Calculated properties

Calculations on RbZnSbCl6 in P312 with r²SCAN+rVV10 yield a computed band gap of 3.67 eV. Calculations on C$_{9}$H$_{12}$CuN$_{4}$O$_{4}$ in P$\bar{1}$ with HSE06 yield a computed band gap of 3.95 eV. Calculations on RbMgPuCl$_{6}$ in P$\bar{3}$1c with r²SCAN+U yield a computed band gap of 2.01 eV. With r²SCAN+rVV10, we obtain for C13H17FO3S in P21 a computed band gap of 4.28 eV. With r²SCAN+U, we obtain for Li$_{2}$BaNpF$_{8}$ in C2 a computed band gap of 2.51 eV. Calculations on Cd$_{3}$ZnTe$_{4}$ in I$\bar{4}$2m with GW (G0W0 from r²SCAN) yield a computed band gap of 2.01 eV. Calculations on NaInPo$_{2}$ in I4/mcm with r²SCAN+rVV10 yield a computed band gap of 0.48 eV. Calculations on K$_{5}$NaCe$_{2}$(SO$_{4}$)$_{6}$ in C2/m with HSE06 yield a computed band gap of 4.83 eV.